| Crystal | System | Method | Remark | Result |
|---|---|---|---|---|
| H-containing N_Si complex near the SiO₂/Si(001) interface (model no. 3) | Si side of interface 1, d = 7.3 Å | DFT-r2SCAN | one site in one model; the passivant doesn't stay bonded at the defect; this method missed its lab check | Si-H bond length (charge state 0) 1.474 Å; harmonic Si-H stretch wavenumber (charge state 0) 2242 cm-1; anharmonic Si-H stretch wavenumber (charge state 0) 2141 cm-1; harmonic Si-D stretch wavenumber (charge state 0) 1613 cm-1; anharmonic Si-D stretch wavenumber (charge state 0) 1562 cm-1 |
| a-InGaO (In:Ga = 2:1) | In atom (bonded to 6 O at 2.11 to 2.28 Å), undefected host, quenched structure no. 5 | DFT-r2SCAN | such values missed their lab check, which had only other elements; a learned potential made the glass | quadrupole coupling C_Q of ¹¹⁵In 171 MHz; field-gradient asymmetry η 0.79 |
| a-InGaO (In:Ga = 3:1) | In atom (bonded to 5 O; to 6 O without the defect; 2.51 Å from the defect) at an O vacancy holding two H (charge +2; as one H on metal and a hydroxyl; the missing O was bonded to 4 In; nearest metals In at 2.2 Å, In at 2.2 Å, In at 2.2 Å, In at 2.7 Å and In at 3.8 Å) | LAK on r2SCAN geometries | such values missed their lab check, which had only other elements; a learned potential made the glass | quadrupole coupling C_Q of ¹¹⁵In 299 MHz |
| H-occupied O vacancy in amorphous In-Mg oxide with In:Mg = 5:1 | site-averaged | DD-PBE0 | a learned potential made the glass; not checked against measurements; in r2SCAN it would probably ionise first at some sites | lowest single-hop barrier (charge +1, H moves among the metals) 1.22 eV |
| Mn at the (202̄1)[12̄10] symmetric tilt grain boundary in hcp Ru | replacing Ru, 4.18 solute atoms per nm² | r2SCAN + Landauer transport | this method missed its lab check on pure metals' clean boundaries; what a magnetic solute adds depends strongly on the functional; may not be converged | specific resistance added to the clean boundary's 0.202 fΩ m²; specific resistance 0.669 fΩ m²; mean electron reflection probability 50.1 %; Landauer conductance per area 0.7491 ×10¹⁵ S/m² |
| COOH(ads) on I-precovered Mo(110) with an I areal density of 5.3 × 10^14 cm⁻² | lateral cell area: 1.12 nm² | rev-vdW-DF2 | - | shortest bond from adsorbate O to surface Mo 2.15 Å; shortest bond from adsorbate C to surface Mo 2.10 Å; longest O-C bond length within the adsorbate 1.35 Å; O-H bond length within the adsorbate 0.98 Å |
| near-interface Si dangling bond with three Si back-bonds at HfSiO₄/Si(001) | 0.5 Å into the Si from interface 2, the lower (001) face of Si against HfSiO4, total charge 0, reaction: Si-F + H2O → Si-OH + HF | RPBE | one path at one site in one model; an end point may not be fully relaxed; not checked against measurements | forward barrier 0.45 eV; reverse barrier 0.56 eV; reaction energy (final less initial state) -0.11 eV |
| reaction AlH3(N(CH3)3)* → AlH3* + N(CH3)3* on Al/Ir-terminated IrAl(110) precovered with 9.8 F per nm² | lateral cell area: 1.02 nm² | rev-vdW-DF2 | this method missed its lab check on clean surfaces' barriers; the layer has a lower arrangement that the search missed; the surface itself rearranges; counts from the reactant's rearranged layer; the search may have missed a lower arrangement of the layer; may include a further rebuilding of the surface; no saddle was found on the path; the clean surface's value is doubtful | energy of the proposed path's top less that on the clean surface, both relative to the gas -1.24 eV |